{"compound": "TiN", "space_group": "Fm-3m", "system": "in compression along [100], other stresses relaxed", "method": "DFT (r2SCAN)", "d(Ti–N) of the most stretched bond at compressive strain εc = 10% [Å]": 2.164, "d(Ti–N) of the most stretched bond at compressive strain εc = 12% [Å]": 2.175}